| Compound | Space group | System | Functional | Result |
|---|---|---|---|---|
| sapphire (aluminum(III) oxide) | - | vanadium at the Al position, net charge 0, spin quantum number 1, approx. C3 local symmetry | PBEsol on HSE06 geometries | spin population summed over all Al atoms 0.03 electrons; spin population summed over all O atoms 0.18 electrons; spin population summed over all V atoms 1.78 electrons |
| wurtzite AlN | P63mc | Sc on Al's site next to a vacancy of N, charge 0, spin 1/2, about Cs symmetry | DD-PBE0 on HSE06 geometries | spin population summed over all Al atoms 0.43 electrons; spin population summed over all N atoms 0.21 electrons; spin population summed over all Sc atoms 0.36 electrons |